Calculated properties

sphalerite-structure GaN:(Ca,Nb) with 8.33 at.% Ca and 4.17 at.% Nb relative to all cations, stress-free, one quasi-random Ga42Ca4Nb2N48 cell; r2SCAN+rVV10; effective coordination number of N 3.8; mean bond distance of N to its bonded neighbours 1.958 Å
amorphous In-Ga-Zn oxide (In:Ga:Zn = 2:1:3), Ga atom (bonded to 4 O at 1.79 to 1.88 Å), defect-free, quenched sample 4; r2SCAN with semicore states (remark: such values missed their lab check; a learned potential made the glass); quadrupole interaction constant C_Q of the ⁷¹Ga nucleus -14.3 MHz
cubic Sc₂O₃, vacancy–H complex (v_{Sc}–Hᵢ), charge 0, on the Sc site with 6 O at 2.08 to 2.16 Å; r2SCAN (remark: such values missed their lab check, which had only other elements); defect-induced change in the 2p binding energy of one scandium atom 3.0 Å from the center of the defect (initial-state model, relative to the perfect crystal) -0.17 eV; Sc 2p binding energy shift from the defect-free crystal in the initial-state approximation, for one atom 3.2 Å from the defect centre (lower value of 2 site types at this distance) -0.03 eV; initial-state Sc 2p core-level shift (CLS, binding-energy scale) from pristine bulk for one atom in the shell 3.2 Å from the defect center, higher in value of the shell's 2 site classes 0.07 eV; defect-induced change in the 2p binding energy of one scandium atom 3.4 Å from the center of the defect (initial-state model, relative to the perfect crystal) -0.10 eV; Sc 2p binding energy shift from the defect-free crystal in the initial-state approximation, for one atom 3.5 Å from the defect centre (lower value of 2 site types at this distance) -0.47 eV; initial-state Sc 2p core-level shift (CLS, binding-energy scale) from pristine bulk for one atom in the shell 3.5 Å from the defect center, higher in value of the shell's 2 site classes -0.29 eV
sphalerite (ZnS), In–vacancy complex (In_{Zn}–v_{Zn}), in the lowest form on its migration path; PBEsol (remark: a rival form or path lies close; not checked against measurements); relaxation volume of the defect with charge -1, electron chemical potential at the VBM -1.3 Å3; relaxation volume in charge state -1 with the Fermi level at the conduction band minimum -10.1 Å3
Si (Fd-3m), As on Si's site at the 90° Shockley partial, Burgers vector 1/6⟨112⟩, line along ⟨110⟩, glide plane (111), core structure: glide set, with the single-period reconstruction, one defect per 15.4 Å of line; HSE06 on r2SCAN geometries (remark: the same calculation in r2SCAN missed its lab check); defect–dislocation interaction energy at defect charge q = +1, with attraction counted as positive 0.15 eV
GaAs (F4̄3m), Ge substituting for Ga at the As core of a 90° Shockley partial, Burgers vector 1/6⟨112⟩, line along ⟨110⟩, glide plane (111), core structure: glide set, with the double-period reconstruction, one defect per 16.0 Å of line; r2SCAN (remark: not checked against measurements; includes the potential of a charged line, which depends on the cell); Fermi level above the bulk VBM at which the defect at the core changes between charge states +1 and -1 0.34 eV; Fermi level above the bulk VBM at which the defect at the core changes between charge states -1 and -2 0.46 eV; Fermi level above the bulk VBM at which the defect at the core changes between charge states -2 and -3 0.72 eV
clean m-HfO₂(1̄11), C atom (in C9H21O3Ti; bonded to H, O and 2 C; one of 3 alike) of the adsorbed product of the step Ti(OiPr)4 → Ti(OiPr)3* + OiPr*, coverage 0.76 per nm²; r2SCAN ΔSCF on r2SCAN+rVV10 geometries (remark: its lab check passed, but had no case like this; the product may have lower forms); C 1s BE (vs. E_vac of the adsorbate-free surface, one-point calibration to experiment) 291.77 eV
TaC (Fm3̄m), Cr replacing Ta, rich limits set by the pure elements or spontaneous vacancies, ignoring other compounds; optB86b-vdW on r2SCAN geometries (remark: not checked against measurements); defect formation energy of dissolved Cr, Ta-rich chemical potentials, bulk Cr reference 0.96 eV; defect formation energy of dissolved Cr, C-rich chemical potentials, bulk Cr reference 0.37 eV
α-quartz SiO₂ (P3₂21), Zr–O complex (Zr_{Si}–Oᵢ), charge -1, spin 1/2, about C1 symmetry, nucleus: Si with 4 O at 1.59 to 1.63 Å, 2.92 Å from the atom with the most spin; DD-PBE0 on HSE06 geometries (remark: the isotropic part lacks core polarization); ²⁹Si Fermi contact term 1.25 MHz; b(²⁹Si) (A∥ = a + 2b) -0.46 MHz
amorphous Ga-Zn oxide (Ga:Zn = 5:1), O atom (bonded to 3 Ga at 1.85 to 1.89 Å) (the 3rd highest in coupling of 4 such), defect-free, quenched sample 8; LAK on r2SCAN geometries (remark: such values missed their lab check; a learned potential made the glass); ¹⁷O quadrupolar coupling constant C_Q 5.44 MHz
ordered Hf₀.₅Zr₀.₅O₂ (Pc), Sb replacing Hf, polar orthorhombic phase, Hf and Zr in alternate (001) planes, charge 0, spin 1/2, about C1 symmetry, nucleus: O with 1 Hf at 2.06 Å and 2 Zr at 2.06 to 2.18 Å, 2.59 Å from the atom with the most spin; HSE06 (remark: this charge is never the stable one); p contribution to the site's PAW-sphere spin magnetisation 0.025 electrons
reaction Ir(hfac)(CO)2* → Ir(CO)2* + hfac* on Ir(111) precovered with 1.2 hfac per nm², 1.61 nm² cell, hfac: hexafluoroacetylacetonate; harmonic transition-state theory on optB88-vdW//rev-vdW-DF2 (remark: the same calculation in rev-vdW-DF2 missed its lab check on clean surfaces' barriers; the barrier may be too high, as the path starts above the reactants' lowest state; DFT didn't follow the whole path; may be too fast, as any rise to the separated fragments isn't counted); 200 °C forward rate constant, log10(k/s⁻¹) -3.0; 300 °C forward rate constant, log10(k/s⁻¹) -0.4; 400 °C forward rate constant, log10(k/s⁻¹) 1.4; log₁₀ of the reaction probability per gas-surface collision at 300 °C, without blocking by the layer 0.0